When CH3OH adsorbed on Ru(10-15) precovered with 1.8 acac per nm² (1.69 nm² cell, acac: acetylacetonate) is calculated with RPBE//rev-vdW-DF2 (remark: the same calculation in rev-vdW-DF2 missed its lab check on clean surfaces), the adsorption energy (negative if bound) is -0.51 eV.